r²SCAN predicts that Ti₂Ga deposited on Ge(111) has a specific interfacial energy of 0.33 J/m². r2SCAN+rVV10 gives CdZnTe₂(100) [zincblende (110)] on top of La₂Hf₂O₇(110) a W_sep of 0.43 J/m², a minimum atom–atom distance between film and substrate of 1.93 Å and an interface dipole (ID) of 1.07 eV. r²SCAN gives the interface between largely disordered LuW and a-ZrO₂, with 4.5 interfacial O atoms per nm² (remark: a learned potential made the glass) a work function Φ of the detached electrode of 3.348 eV. r²SCAN gives largely disordered PdZr on amorphous HfO2 (remark: a learned potential made the glass) a work function Φ of the detached electrode of 3.592 eV and a W_sep (unrelaxed) of 3.740 J/m². r2SCAN+rVV10 with HSE06 band edges predicts that 1L antimonene on an AuIn₂(111) electrode (remark: this method failed a lab check: a barrier's change between two contacts, against spectra) has an electron Schottky barrier of 0.702 eV and a hole Schottky barrier of 0.767 eV. HSE06+SOC gives In0.1875Ga0.8125N/In0.1875Al0.8125N on GaN(0001) a conduction band offset Ec(In₀.₁₈₇₅Al₀.₈₁₂₅N) − Ec(In₀.₁₈₇₅Ga₀.₈₁₂₅N) of 0.857 eV, a calculated Eg(In₀.₁₈₇₅Ga₀.₈₁₂₅N) of 2.385 eV and a calculated Eg(In₀.₁₈₇₅Al₀.₈₁₂₅N) of 3.668 eV. r²SCAN predicts that an a-Si₀.₇Y₀.₃O₁.₈₅/GaN stack (remark: a learned potential made the glass) has a ρ (insulator) of 3.134 g/cm^3 and a gate dielectric optical permittivity ε_opt of 2.604. r2SCAN with HSE06 band edges gives TiZn₃ deposited on GaN(0001) (remark: this method failed its lab check) an electron Schottky barrier of 0.25 eV and a hole Schottky barrier of 2.90 eV.